Calculated properties

* defect chalcopyrite Al$_{2}$CdS$_{4}$: GGA-PBEsol theoretical bandgap energy 2.81 eV [experiment: band gap 4.2 eV (tetragonal, approximate)]
* Al$_{5}$Co$_{2}$Ir$_{2}$Ni (P$\bar{1}$), chemically ordered, C2/m: HSE06 hybrid DFT theoretical bandgap energy 0.00 eV
* Pb3Mg3SSe5 (P3m1): M06-SX theoretical bandgap energy 1.05 eV
* AlGaZn$_{2}$ (C2/m): HSE06 hybrid DFT (remark: doubtful: it relaxed to a cell whose proportions differ from the given one's by over 8%) theoretical bandgap energy 0.00 eV
* SeTi (P$\bar{6}$m2), in the unit cell of ZrSe: DFT-LDA theoretical bandgap energy 0.00 eV
* B4 MgO: r2SCAN meta-GGA theoretical bandgap energy 4.23 eV [experiment: MgO (Fm-3m): band gap 7.8 eV (direct)]
* Fe$_{8}$PdPt$_{3}$ (P2/m): HISS (remark: doubtful: the cell isn't fully relaxed) theoretical bandgap energy 0.00 eV
* Hf6ZrTiN2 (P4/mmm), P4/mmm order with 67% unlike pairs: HSE03 theoretical bandgap energy 0.00 eV
* AlB5N4P2 (P-6m2): evGW0@r2SCAN theoretical bandgap energy 1.73 eV
* Zr2Pt2Se5Te3 (P3m1), -2.4% biaxial strain in the (0001) plane: TASK theoretical bandgap energy 0.00 eV
* Ga2Au2Sn (P3m1): OFR2 theoretical bandgap energy 0.00 eV
* ZnGa2SnN4 (Pm): HSEsol theoretical bandgap energy 1.44 eV
* CsNa2P (R3m): PBE0 theoretical bandgap energy 1.15 eV
* C7H7NO2S4 (P21/c), at 3 GPa: MGGAC theoretical bandgap energy 1.65 eV
* Y5AsSe4 (Immm): HSE03 theoretical bandgap energy 0.00 eV
* Ni$_{2}$Sc$_{2}$Zn (Immm), P = 2 GPa: GGA-PBEsol theoretical bandgap energy 0.00 eV